atomic Cl on C-precovered Mo(110) (5.3 C/nm²), 1.12 nm² cell; rev-vdW-DF2 (remark: the surface itself rearranges; the layer has a lower arrangement that the search missed); q_ads (Bader): -0.57 e; adsorption-induced work function change: -0.14 eV; highest harmonic vibrational frequency of the adsorbate: 260 cm^-1
CF₄ adsorbed on silicon (100)-(2×1) terminated with one F per dimer atom, coverage 0.85 per nm², intact; r²SCAN+rVV10; adsorbate net charge from Bader analysis: -0.01 e; vacuum level shift ΔE_vac due to adsorption: -0.08 eV
NH3 adsorbed on graphite(0001), coverage 0.77 per nm², intact; r²SCAN+rVV10; adsorbate net charge from Bader analysis: 0.00 e; work function change upon adsorption: -0.09 eV
NH₂NH* on CH₂CHCH₂-precovered Rh(111), 2.0 CH₂CHCH₂ nm⁻², 1.01 nm² cell; rev-vdW-DF2; q_ads (Bader): -0.19 e; adsorption-induced work function change: -0.72 eV; highest harmonic vibrational frequency of the adsorbate: 3360 cm^-1
octafluorocyclobutane adsorbed on amorphous SiO2 with 4.1 Si-CH3 per nm², coverage 0.69 per nm², intact; r²SCAN+rVV10 (remark: one small patch, and a learned potential made the glass); adsorbate net charge from Bader analysis: -0.03 e; vacuum level shift ΔE_vac due to adsorption: 0.05 eV
SiMe3(NHSiMe3) adsorbed on bare RuO2(110), coverage 0.85 per nm², intact; r²SCAN+rVV10 (remark: the slab's magnetism is unchecked; the slab's magnetism is probably much exaggerated); adsorbate net charge from Bader analysis: 0.32 e; work function change upon adsorption: -1.21 eV; modulus of the adsorbate's Hirshfeld-projected spin magnetic moment: 0.00 μB
hydroxylated α-Al₂O₃(0001) (15.3 bridging OH per nm²) with adsorbed TaF₅, coverage 0.73 per nm², intact; r²SCAN+rVV10 (remark: a bond of the surface opens); adsorbate net charge from Bader analysis: -0.18 e; vacuum level shift ΔE_vac due to adsorption: 1.13 eV
Ti(CH₃)Cl adsorbate on (021)-oriented C49 TiSi₂ terminated by its Si plane (lattice constants a < c < b); rev-vdW-DF2; q_ads (Bader): 0.04 e; adsorbate-induced work function change, one adsorbate per 1.36 nm²: -0.01 eV; highest harmonic vibrational frequency of the adsorbate: 2999 cm^-1
Ru(C2H5)Cp(CO) adsorbed on Ru(0001); rev-vdW-DF2 (remark: some starts fell apart, so it may be short-lived); q_ads (Bader): -0.39 e; adsorbate-induced work function change, one adsorbate per 1.59 nm²: -0.86 eV; highest harmonic vibrational frequency of the adsorbate: 3162 cm^-1
SF₆ adsorbed at the hydroxylated (001) surface of anatase TiO₂, with a terminal OH density of 4.7 nm⁻², coverage 0.78 per nm², intact; r²SCAN+rVV10 (remark: the real surface's reconstruction is left out); adsorbate net charge from Bader analysis: -0.02 e; vacuum level shift ΔE_vac due to adsorption: -0.10 eV
SiH₂I(ads) on Si-terminated t-MoSi₂(112) (O precoverage = 12.1 nm⁻²), 1.24 nm² cell; rev-vdW-DF2 (remark: the surface itself rearranges; the layer has a lower arrangement that the search missed; may include a further rebuilding of the surface); q_ads (Bader): -0.03 e; adsorption-induced work function change: -0.34 eV; highest harmonic vibrational frequency of the adsorbate: 2189 cm^-1
TMA on the clean Re(0001) surface, coverage 0.95 per nm², intact; r²SCAN+rVV10 (remark: some Bader basins are ill defined); adsorbate net charge from Bader analysis: 0.27 e
HCl/AlN(0001) with OH and H₂O on the top-layer Al atoms in a 3:1 ratio, coverage 1.00 per nm², intact; r²SCAN+rVV10 (remark: the slab has an unscreened polarization field; the surface is metastable, as it has a lower form; at best metastable, as a reacted form is lower in r2SCAN+rVV10); adsorbate net charge from Bader analysis: -0.02 e; vacuum level shift ΔE_vac due to adsorption: 0.42 eV
adsorbed Ti(HBr)(NH₂)Br₃ on N/Ti-terminated TiN(100); rev-vdW-DF2 (remark: a bond is so stretched that an adsorbate may be little more than its pieces; some starts fell apart, so it may be short-lived); q_ads (Bader): -0.75 e; adsorbate-induced work function change, one adsorbate per 1.07 nm²: 0.59 eV; highest harmonic vibrational frequency of the adsorbate: 3440 cm^-1
Zr(NMe2)4 adsorbed on chlorinated monoclinic HfO2(-111), with 2.3 terminal Cl and 6.9 bridging Cl per nm², coverage 0.76 per nm², intact; r²SCAN+rVV10; adsorbate net charge from Bader analysis: 0.05 e; vacuum level shift ΔE_vac due to adsorption: -0.18 eV
PCl3 adsorbed on bare monoclinic ZrO2(-111), coverage 0.75 per nm², intact; r²SCAN+rVV10 (remark: at best metastable, as a reacted form is lower in r2SCAN+rVV10); adsorbate net charge from Bader analysis: 0.01 e; vacuum level shift ΔE_vac due to adsorption: 1.37 eV
Ti(N(CH3)2)2(C2H4)Cl adsorbed on Al-terminated γ-TiAl(110); rev-vdW-DF2; q_ads (Bader): -1.70 e; adsorbate-induced work function change, one adsorbate per 1.83 nm²: -0.15 eV; highest harmonic vibrational frequency of the adsorbate: 3088 cm^-1
adsorbed C₂H₂ on bare Ir(111), coverage 0.98 per nm², intact; r²SCAN+rVV10 (remark: some Bader basins are ill defined); adsorbate net charge from Bader analysis: -0.31 e
SiOCH(CH₂N(CH₃)₂)(CH₃) on the Ni-terminated δ-Ni₂Si(100) surface (b < a < c); rev-vdW-DF2; q_ads (Bader): 0.41 e; adsorbate-induced work function change, one adsorbate per 1.05 nm²: -1.10 eV; highest harmonic vibrational frequency of the adsorbate: 3039 cm^-1
cyclo[CH₂CH₂CH₂CH₂CH] on Ru/Si-terminated RuSi(110) in the CsCl structure type; rev-vdW-DF2; q_ads (Bader): -0.59 e; adsorbate-induced work function change, one adsorbate per 0.97 nm²: -0.59 eV; highest harmonic vibrational frequency of the adsorbate: 2991 cm^-1
AlH3(N(CH3)3) adsorbed on Al/Ni-terminated NiAl(110) precovered with 6.4 Cl per nm², 0.94 nm² cell; rev-vdW-DF2 (remark: the layer rearranges into a higher form than its reference, and a lower one may exist; the search may have missed a lower arrangement of the layer); q_ads (Bader): 0.48 e; adsorption-induced work function change: -1.53 eV; highest harmonic vibrational frequency of the adsorbate: 3066 cm^-1
NH3 adsorbed on fluorinated wurtzite ZnO(0001), with 5.6 bridging F per nm², coverage 0.92 per nm², intact; r²SCAN+rVV10 (remark: the slab has an unscreened polarization field; a bond of the surface opens); adsorbate net charge from Bader analysis: 0.13 e; vacuum level shift ΔE_vac due to adsorption: -0.65 eV
SiCl4 adsorbed on β-Si3N4(0001) with 6.0 OH and 6.0 NH per nm², coverage 0.67 per nm², intact; r²SCAN+rVV10 (remark: the surface is metastable, as it has a lower form); adsorbate net charge from Bader analysis: 0.02 e; vacuum level shift ΔE_vac due to adsorption: -0.15 eV